First-principles data

We ran optB88-vdW//r2SCAN+rVV10 on the reaction WF6 → WF5* + F* at a full inhibitor layer of butanethiol (bound by BuSH → C4H9S* + ½ H2; 6.1 per nm²), less one molecule per cell, on clean W(110) (in-plane cell area 1.48 nm²) (remark: not checked against measurements; a lower path may exist; the inhibitors move aside, over an unknown barrier; the reference layer relaxed to a lower form; the top may be a constrained point on the way into the layer) and found that its apparent activation energy relative to the separated reactants is -0.84 eV and its ETS(inhibited) − ETS(uninhibited), each at its best site is 0.81 eV. We ran transition-state theory on ωB97M-V//r2SCAN+rVV10 on the reaction C4H11O3Si* + H* → C4H10 + H2O3Si* at a full inhibitor layer of butyltrihydroxysilane (bound by Si(nBu)(OH)3 + OH* → SiC4H11O3* + H2O; 4.2 per nm²) on amorphous HfO2 with 6.7 OH per nm² (1.19 nm² cell) (remark: r2SCAN+rVV10 missed its lab check on layers' densities and losses; a higher saddle may lie on the way; one patch of a glass that a learned potential made; other bonds change too; the loss may only thin the layer; with estimated vibrations) and found that its log₁₀ of the net reaction rate per surface site (s⁻¹) at 150 °C, side reactions ignored is -24.6, its log₁₀ of the net reaction rate per surface site (s⁻¹) at 250 °C, side reactions ignored is -17.4, its log₁₀ of the net reaction rate per surface site (s⁻¹) at 350 °C, side reactions ignored is -12.5 and its log₁₀ of the net reaction rate per surface site (s⁻¹) at 450 °C, side reactions ignored is -8.9. We ran optB88-vdW//r2SCAN+rVV10 on the reaction C6H11O* + H2O → C6H12O + OH* at a full inhibitor layer of 3-hexyne (bound by hexyne + H* → C6H11*; 2.8 per nm²) on wz-CoO(0001) with 5.7 bridging OH nm⁻², as a model of the native oxide on cobalt (in-plane cell area 1.40 nm²) (remark: r2SCAN+rVV10 missed its lab check on layers' densities and losses; this method nearly closes the oxide's gap) and found that its ΔE, separated reactants → adsorbed products is 0.11 eV, its overall energy change of reaction from isolated reactants to isolated products is 0.94 eV and its gaseous product desorption energy is 0.83 eV. We ran transition-state theory on rev-vdW-DF2//r2SCAN+rVV10 on the reaction Hf(NMe2)4 → C8H23HfN4* + H* (by C-H scission; Hf(NMe2)4 = tetrakis(dimethylamido)hafnium) at a full inhibitor layer of (dimethylamino)trimethylsilane (bound by SiMe3(NMe2) → SiC3H9* + C2H6N*; 1.3 per nm²) on clean (001) surface of C54-TiSi2 (1.57 nm² slab cell, gas phase at 10 Pa) (remark: not checked against measurements; assumes that the H is carried off; the slab has a lower form; with estimated vibrations) and found that its log₁₀ of the net reaction rate per surface site (s⁻¹) at 150 °C, side reactions ignored is -10.8, its log₁₀ of the net reaction rate per surface site (s⁻¹) at 250 °C, side reactions ignored is -10.1 and its log₁₀ of the net reaction rate per surface site (s⁻¹) at 350 °C, side reactions ignored is -9.6. We ran transition-state theory on r2SCAN+rVV10 on the reaction Ru(EtCp)2 → Ru(EtCp)* + EtCp* (Ru(EtCp)2 = bis(ethylcyclopentadienyl)ruthenium) at a full inhibitor layer of imidazole (bound by imidazole → C3H3N2* + ½ H2; 6.1 per nm²), less one molecule per cell, on clean Cu(111) (1.48 nm² slab cell, gas phase at 10 Pa) (remark: not checked against measurements; a surface atom is drawn up, over an unknown barrier; from a constrained structure, not a true saddle; its electronic state is in doubt; the final products' energy is unknown; with estimated vibrations) and found that its log₁₀ of the net reaction rate per surface site (s⁻¹) at 150 °C, side reactions ignored is -48.4, its log₁₀ of the net reaction rate per surface site (s⁻¹) at 250 °C, side reactions ignored is -39.3 and its log₁₀ of the net reaction rate per surface site (s⁻¹) at 350 °C, side reactions ignored is -33.0. We ran transition-state theory on optB88-vdW//r2SCAN+rVV10 on the reaction C4H10N* → C4H9N + H* at a full inhibitor layer of butylamine (bound by BuNH2 → C4H10N* + ½ H2; 2.5 per nm²) on clean Ru(0001) (in-plane cell area 1.57 nm²) (remark: r2SCAN+rVV10 missed its lab check on layers' densities and losses) and found that its forward Arrhenius activation energy at 250 °C is 0.71 eV, its log10(kf/s⁻¹) at 250 °C is 6.8, its log kb (base 10, backward reaction, s⁻¹) at 250 °C is 6.1, its Ea for desorption of the gaseous product (Arrhenius, 250 °C) is 1.51 eV and its log10 of the first-order rate constant for desorption of the gaseous product in s⁻¹ at 250 °C is 4.6. We ran rev-vdW-DF2//r2SCAN+rVV10 on the reaction C10H23Si* + H2O → C10H24OSi + H* at a full inhibitor layer of (dimethylamino)dimethyl(octyl)silane (bound by SiMe2(nOct)(NMe2) + H* → SiC10H23* + C2H7N; 2.8 per nm²) on amorphous SiO2 surface with an OH density of 4.1 nm⁻² (in-plane cell area 1.45 nm²) (remark: r2SCAN+rVV10 missed its lab check on layers' densities and losses; one patch of a glass that a learned potential made; the reference surface relaxed to a lower form; the slab has a lower form) and found that its activation barrier from the adsorbed state is 1.03 eV, its apparent activation energy relative to the separated reactants is 0.71 eV, its ΔE, separated reactants → adsorbed products is -0.23 eV, its overall energy change of reaction from isolated reactants to isolated products is 1.00 eV and its gaseous product desorption energy is 1.23 eV. We ran HSE06-D3(BJ)//r2SCAN+rVV10 on the reaction Si-H* + MoCl5 → Si-Cl* + MoHCl4 on Si(100)-(2×1), with one OH and one H on each dimer, and every OH on the same side of the row (1.18 nm² cell) (remark: not checked against measurements) and found that its ΔE, separated reactants → adsorbed products is -1.05 eV, its overall energy change of reaction from isolated reactants to isolated products is -0.38 eV and its gaseous product desorption energy is 0.67 eV.